B2GP-PLYP-D3(BJ)//ωB97X-D3(BJ) predicts that the gas-phase dissociative electron attachment e⁻ + La(OAc)3 → La(OAc)2⁻ + OAc (remark: not checked against measurements) has a 0 K thermochemical threshold energy of 5.58 eV.
rev-vdW-DF2 predicts that CH3OH* → CH3O* + H* on Ru(0001) precovered with 1.3 dmbd nm⁻² (1.59 nm² cell, dmbd: 2,3-dimethylbutadiene) (remark: this method missed its lab check on clean surfaces' barriers) has an activation barrier relative to the adsorbed reactant of 0.56 eV and an Ea of the reverse step, with the products adsorbed apart as the reference of 1.26 eV.
RPBE gives a defect pair of a gold substitutional and a cobalt vacancy in alpha-cobalt (in the lowest-lying minimum on its diffusion path) a m_loc (solute) of 0.1 Bohr magnetons and a total magnetization change on defect formation of -2.8 Bohr magnetons.
rev-vdW-DF2 predicts that SiH2Cl2 adsorbed on Si-terminated tetragonal WSi2(112) precovered with 14.5 Si per nm² (1.24 nm² cell) (remark: this method missed its lab check on clean surfaces; the surface itself rearranges; the layer rearranges into a lower form than its reference; an adsorbed state may be short-lived; the search may have missed a lower arrangement of the layer) has a chemisorption or physisorption energy (negative if bound) of -0.59 eV and a ΔE_ads relative to the clean surface (positive = weaker adsorption) of -0.20 eV.